DFT results

Th2MnSe5 in C2/c, No. 15 was studied in r2SCAN+rVV10, where its unsigned quadrupole coupling constant (QCC) of Th equals 1182 MHz and its highest Th NQR frequency equals 333 MHz. Within r2SCAN meta-GGA, ordered Cs0.5Li0.5LaO2 in Cmcm, No. 63 is found to have an unsigned quadrupole coupling constant (QCC) of Li of 0.190 MHz, a highest Li NQR frequency of 0.096 MHz, a zz component of the La electric-field-gradient tensor in its principal axis system of 6.53 ×10²¹ V/m², an asymmetry parameter η of the La EFG tensor of 0.76, an unsigned quadrupole coupling constant (QCC) of La of 32.5 MHz and a highest La NQR frequency of 6.54 MHz. Within r2SCAN meta-GGA, PdRuLa4 in C2/c, No. 15 is found to have an unsigned quadrupole coupling constant (QCC) of Pd of 196 MHz and a highest Pd NQR frequency of 56.9 MHz. Within r2SCAN+rVV10, HfH2P2O6 in P-3m1, No. 164 is found to have an unsigned quadrupole coupling constant (QCC) of H of 0.120 MHz, a highest H NQR frequency of 0.090 MHz, a zz component of the P electric-field-gradient tensor in its principal axis system of -3.12 ×10²¹ V/m², an asymmetry parameter η of the P EFG tensor of 0.00, a zz component of the O electric-field-gradient tensor in its principal axis system of 8.93 ×10²¹ V/m² and an asymmetry parameter η of the O EFG tensor of 0.07. ordered CaHf0.5Zr0.5P2 in P2/m, No. 10 was studied in r2SCAN meta-GGA, where its unsigned quadrupole coupling constant (QCC) of Zr equals 7.73 MHz and its highest Zr NQR frequency equals 2.32 MHz. Hf3Zr2Mn in Cmmm was studied in r2SCAN meta-GGA, where its unsigned quadrupole coupling constant (QCC) of Mn equals 22.5 MHz and its highest Mn NQR frequency equals 6.73 MHz. Within r2SCAN meta-GGA, Mn6ZrSi6 in P6/mmm, No. 191 is found to have an unsigned quadrupole coupling constant (QCC) of Mn of 47.8 MHz and a highest Mn NQR frequency of 14.0 MHz. Within r2SCAN+rVV10, Pb2RbCs2Cl7 in I4/mmm, No. 139 is found to have an unsigned quadrupole coupling constant (QCC) of Rb of 2.24 MHz, a highest Rb NQR frequency of 1.12 MHz, a zz component of the Pb electric-field-gradient tensor in its principal axis system of -4.39 ×10²¹ V/m² and an asymmetry parameter η of the Pb EFG tensor of 0.00. Within r2SCAN+rVV10, Rb2KAlAs2 in Ibam is found to have an unsigned quadrupole coupling constant (QCC) of K of 5.89 MHz, a highest K NQR frequency of 2.99 MHz, a zz component of the Al electric-field-gradient tensor in its principal axis system of 0.167 ×10²¹ V/m², an asymmetry parameter η of the Al EFG tensor of 0.81, an unsigned quadrupole coupling constant (QCC) of Al of 0.592 MHz and a highest Al NQR frequency of 0.161 MHz. Within r2SCAN meta-GGA, Sc5Cu2Sb in I4/mcm is found to have an unsigned quadrupole coupling constant (QCC) of Sb of 63.8 MHz and a highest Sb NQR frequency of 19.1 MHz. Within r2SCAN meta-GGA, CuScGe in P63mc, No. 186 is found to have an unsigned quadrupole coupling constant (QCC) of Cu of 2.28 MHz, a highest Cu NQR frequency of 1.14 MHz, a zz component of the Ge electric-field-gradient tensor in its principal axis system of 5.21 ×10²¹ V/m², an asymmetry parameter η of the Ge EFG tensor of 0.00, an unsigned quadrupole coupling constant (QCC) of Ge of 24.7 MHz and a highest Ge NQR frequency of 4.12 MHz. Within r2SCAN+rVV10, TaCs2Br4F2 in C2/m, No. 12 is found to have an unsigned quadrupole coupling constant (QCC) of Ta of 1913 MHz, a highest Ta NQR frequency of 410 MHz, a zz component of the F electric-field-gradient tensor in its principal axis system of 2.04 ×10²¹ V/m² and an asymmetry parameter η of the F EFG tensor of 0.18. BaSrGe4 in Immm was studied in r2SCAN meta-GGA, where its unsigned quadrupole coupling constant (QCC) of Sr equals 22.5 MHz, its highest Sr NQR frequency equals 3.48 MHz, its zz component of the Ge electric-field-gradient tensor in its principal axis system equals 7.70 ×10²¹ V/m², its asymmetry parameter η of the Ge EFG tensor equals 0.87, its unsigned quadrupole coupling constant (QCC) of Ge equals 36.5 MHz and its highest Ge NQR frequency equals 5.69 MHz. Cu6Pt2Pd in R-3m, No. 166 was studied in r2SCAN meta-GGA, where its unsigned quadrupole coupling constant (QCC) of Cu equals 12.9 MHz and its highest Cu NQR frequency equals 6.45 MHz. InTiPt2 in Pmmn, No. 59 was studied in r2SCAN meta-GGA, where its unsigned quadrupole coupling constant (QCC) of In equals 65.9 MHz and its highest In NQR frequency equals 10.9 MHz. InCu2F6 in Pnnm, No. 58 was studied in r2SCAN+U, where its unsigned quadrupole coupling constant (QCC) of In equals 122 MHz and its highest In NQR frequency equals 20.1 MHz. Within r2SCAN meta-GGA, GaTi6Sb in Pm-3, No. 200 is found to have an unsigned quadrupole coupling constant (QCC) of Ga of 0.862 MHz, a highest Ga NQR frequency of 0.432 MHz, a zz component of the Sb electric-field-gradient tensor in its principal axis system of -0.32 ×10²¹ V/m², an asymmetry parameter η of the Sb EFG tensor of 0.03, an unsigned quadrupole coupling constant (QCC) of Sb of 4.15 MHz and a highest Sb NQR frequency of 1.24 MHz. Within r2SCAN+rVV10, Fr3BAsP in Cc is found to have an unsigned quadrupole coupling constant (QCC) of As of 15.1 MHz, a highest As NQR frequency of 8.39 MHz, a zz component of the P electric-field-gradient tensor in its principal axis system of -2.85 ×10²¹ V/m² and an asymmetry parameter η of the P EFG tensor of 0.21. Sr2MgNi3Sn4 in P-4m2 was studied in r2SCAN meta-GGA, where its unsigned quadrupole coupling constant (QCC) of Mg equals 1.27 MHz and its highest Mg NQR frequency equals 0.380 MHz. Zn6TaTi2 in P6/mmm, No. 191 was studied in r2SCAN meta-GGA, where its unsigned quadrupole coupling constant (QCC) of Ta equals 3704 MHz, its highest Ta NQR frequency equals 794 MHz, its zz component of the Zn electric-field-gradient tensor in its principal axis system equals 4.31 ×10²¹ V/m², its asymmetry parameter η of the Zn EFG tensor equals 0.46, its unsigned quadrupole coupling constant (QCC) of Zn equals 12.7 MHz and its highest Zn NQR frequency equals 3.67 MHz. Within r2SCAN meta-GGA, CaHoCuSe3 in Cmcm is found to have an unsigned quadrupole coupling constant (QCC) of Cu of 6.23 MHz and a highest Cu NQR frequency of 3.17 MHz. Within r2SCAN meta-GGA, PaCu2K2S4 in C2/m, No. 12 is found to have an unsigned quadrupole coupling constant (QCC) of Cu of 8.29 MHz and a highest Cu NQR frequency of 4.47 MHz. Within r2SCAN meta-GGA, ZnAu2Sb in R-3m, No. 166 is found to have an unsigned quadrupole coupling constant (QCC) of Sb of 117 MHz and a highest Sb NQR frequency of 35.2 MHz. ZnZr4Sc in P4/mmm, No. 123 was studied in r2SCAN meta-GGA, where its unsigned quadrupole coupling constant (QCC) of Zn equals 3.85 MHz and its highest Zn NQR frequency equals 1.16 MHz.